Calculated properties

[SOGGA] SnB2TiO6 [R-3]: lowest optical phonon at the zone centre (negative if imaginary) = 26.14 cm⁻¹
[hybrid DFT (HSE06)] RePt5 [Cmmm]: calculated band gap = 0.00 eV
[N12-SX] LaZr3N4 [Pm-3m]: density of states within about 0.2 eV of the Fermi level = 0.243 states/eV per atom
[DFT (PBEsol)] Cu2In2STe3 [C2]: bulk modulus = 56 GPa
[DFT (LDA)] Zr2N2O [I4/mmm] (remark: without LO-TO splitting): highest zone-center phonon frequency = 774 cm-1
[DFT (PBEsol)] TiPtAl [P63/mmc], under uniaxial strain of -1.2% in the [11-20] direction: density of states within about 0.2 eV of the Fermi level = 0.675 states/eV per atom, energy relative to the unstrained cell = 1.433 meV/atom, uniaxial stress, positive in tension = -2.719 GPa
[PBEsol+DMFT] MgTiCu2Ga2 [P-3m1]: largest lasting moment of a d shell in the paramagnet = 0.126 μB, largest instantaneous moment of a d shell = 1.666 μB, mass enhancement of the quasiparticles = 1.120
[r²SCAN+SOC] Fe3Al2Ge [P-3m1] (remark: doubtful): density of states within about 0.2 eV of the Fermi level = 0.832 states/eV per atom, largest spin moment on one atom = 0.863 μB, largest orbital moment on one atom, in size = 0.034 μB
[hybrid DFT (HSE06)] K2LiIrCl6 [I4/m], at the lattice parameters of Rb2LiIrCl6: calculated band gap = 3.13 eV
[HSE12s] Au2SnSb [R-3m], +0.75% equibiaxial strain in (11-20): volume = 23.2 Å³/atom
[hybrid DFT (HSE06)] La2InCd [P4/mmm]: density of states within about 0.2 eV of the Fermi level = 0.768 states/eV per atom, mean Fermi velocity = 2.850 10⁵ m/s
[DFT (PBEsol)] CaCuBiTe3 [P21/m]: elastic Debye temperature = 155.4 K